Computed values

When the Zr₂₄GeO₄₇(102̄) surface [P1, #1] is calculated with r²SCAN, the specific surface energy is 1.29 J m-2.

We ran r²SCAN on RbBa2Pt8 [Cm] and found that its volume per atom is 20.4 Å³/atom.

When andalusite-type Al₂GeO₅ is calculated with r²SCAN, the volume per atom is 11.3 Å³/atom.

When scheelite hafnium germanate is calculated with SCAN, the density ρ is 8.50 g/cm3.

We ran r²SCAN on the (0001) surface of W2O3(BO3)2 [R-3c] and found that its specific surface energy is 0.04 J m-2.

When the Ir₁₀Au₂₂Be₁₅(001) surface [P2/m, #10] is calculated with r²SCAN (remark: on (001), next to Au), the activation barrier Ea for dissociative adsorption of H₂O(g) calculated with the r2SCAN functional is 1.79 eV, the dissociation barrier of adsorbed H₂O (r2SCAN) is 2.02 eV, the transition-state energy ETS for dissociative adsorption of H₂O (r²SCAN) is 1.79 eV and the adsorption energy ΔE_ads of H₂O dissociated into neighboring fragments, calculated with r2SCAN is 1.56 eV.

When the Al₂Ge₂O₇(110) surface [C2/c, #15] is calculated with r²SCAN, the specific surface energy is 1.28 J m-2.

We ran r2SCAN+rVV10 on YAsS [Cmce, #64] and found that its formation energy from the elements is -1.83 eV per atom.

When SiSe₂ (silicon diselenide) [I4₁/acd, #142] is calculated with r²SCAN, the magnetization M is 0.00 Bohr magnetons per atom.

When the KCr₃Ir₂S₈(010) surface [C2/m, #12] is calculated with r²SCAN, the specific surface energy is 1.12 J m-2.

We ran r²SCAN on NiPt₂Sn₆ [I4/mmm, #139] and found that its magnetization M is 0.00 Bohr magnetons per atom.

When the HgHf₂Zr₂N₃(101̄1) surface [P6₃/mmc, #194] is calculated with r²SCAN, the specific surface energy is 1.91 J m-2.

When K₂SrNi₄Ge₄ [I4/mmm, #139] is calculated with r2SCAN+rVV10, the Wulff-averaged surface energy is 0.29 J m-2, the area fraction of the dominant facet family in the Wulff shape is 77 %, the equilibrium morphology flatness is 6.6, the elongation of the Wulff shape is 1, the ECS sphericity is 0.54 and the E_form (5 nm NP) is -0.228 eV per atom.

When AgCd₁₁Zn₄Te₁₅Br [Cm, #8] (no spin) is calculated with HSEsol, the volume per atom is 32.4 Å³/atom.

When MgHfSe3 [R-3] is calculated with HSE06, the theoretical band gap is 2.04 eV.

When Ba₃Ni₆V₂O₈(AsO₄)₄ [P1, #1] is calculated with r2SCAN+U, the magnetization M is 0.00 Bohr magnetons per atom.